DFT results

Crystal  Space group  Case  Theory  V/N [Å³/atom]
trigonal SnCd$_2$S$_2$Se  P3m1  -  r2SCAN meta-GGA  23
trigonal SnGeSiO$_6$  P312  ε$_{biax}$ = -1.5% in the (0001) plane  SevenNet-l3i5 (machine-learned potential)  10
cubic SrBaGe  F-43m  -  r2SCAN meta-GGA  41
MgZnO2  R3m  -2% biaxial strain in the (0001) plane  DFT (PBEsol)  12